DFT (LDA) run on ordered CaZr0.5Ti0.5O3 in C2/m, #12 (remark: doubtful: it includes the strain energy of another functional's geometry) finished: ΔH_mix relative to CaTiO3 (Imma) and CaZrO3 (Imma) = 13.27 meV/atom